Simulation summary

[LDA] cubic Fe (Fm-3m, No. 225) (remark: doubtful): D(E) averaged from about 0.2 eV below to about 0.2 eV above EF = 1.573 states/eV per atom, mean carrier speed at the Fermi energy = 3.877 10⁵ m/s
[r²SCAN] IrSi2 (Fm-3m), (111) surface, 13.1 Å film: D(E) averaged from about 0.2 eV below to about 0.2 eV above EF = 0.432 states/eV per atom
[PBEsol] full-Heusler Co₂MnGa(110), slab thickness = 4.0 Å: D(E) averaged from about 0.2 eV below to about 0.2 eV above EF = 1.232 states/eV per atom, largest on-site spin moment = 3.249 μB
[PBEsol] CoNiSi4 (P4/nmm), (100) surface, 3.8 Å film: D(E) averaged from about 0.2 eV below to about 0.2 eV above EF = 0.510 states/eV per atom
[LDA] monoclinic TiVTe₄ (P2/m, No. 10), two-dimensional crystal, 2L: D(E) averaged from about 0.2 eV below to about 0.2 eV above EF = 0.680 states/eV per atom, spin polarisation in the vicinity of the Fermi level = 30.77 %, largest on-site spin moment = 0.831 μB
[RPBE] α-Nb₂C(100) (Pnma, No. 62), slab thickness = 21.7 Å: D(E) averaged from about 0.2 eV below to about 0.2 eV above EF = 0.484 states/eV per atom
[LDA (VWN)] Mo (Im-3m), (110) surface, 13.4 Å film: D(E) averaged from about 0.2 eV below to about 0.2 eV above EF = 0.841 states/eV per atom
[PBEsol] monoclinic Sn₂GeSi(010) (Cm, No. 8), slab thickness = 5.5 Å (remark: doubtful): D(E) averaged from about 0.2 eV below to about 0.2 eV above EF = 0.538 states/eV per atom
[r²SCAN] tetragonal NbNiAl₂ (I-4m2, No. 119): D(E) averaged from about 0.2 eV below to about 0.2 eV above EF = 0.813 states/eV per atom, mean carrier speed at the Fermi energy = 3.075 10⁵ m/s
[PBE+rVV10L] Hf3VSe8 (C2/m), sheet, 2 layers (remark: doubtful): D(E) averaged from about 0.2 eV below to about 0.2 eV above EF = 0.484 states/eV per atom
[PBE] tetragonal Fe₂CoNi₂ (I4/mmm, No. 139): D(E) averaged from about 0.2 eV below to about 0.2 eV above EF = 0.980 states/eV per atom, spin polarisation in the vicinity of the Fermi level = -57.25 %, largest on-site spin moment = 2.580 μB
[PBE] monoclinic TiW₂ (C2/m, No. 12): D(E) averaged from about 0.2 eV below to about 0.2 eV above EF = 0.911 states/eV per atom
[LDA] monoclinic AgAl₃ (P2/c, No. 13): D(E) averaged from about 0.2 eV below to about 0.2 eV above EF = 0.361 states/eV per atom
[revPBE] LaB5P (P4mm), (110) surface, 8.9 Å film: D(E) averaged from about 0.2 eV below to about 0.2 eV above EF = 0.294 states/eV per atom
[PBE] B2 RhAl (Pm-3m), (110) surface, 12.7 Å film: D(E) averaged from about 0.2 eV below to about 0.2 eV above EF = 0.325 states/eV per atom
[optB88-vdW] ZrGa2-type TiAl₂(010), slab thickness = 17.9 Å: D(E) averaged from about 0.2 eV below to about 0.2 eV above EF = 0.444 states/eV per atom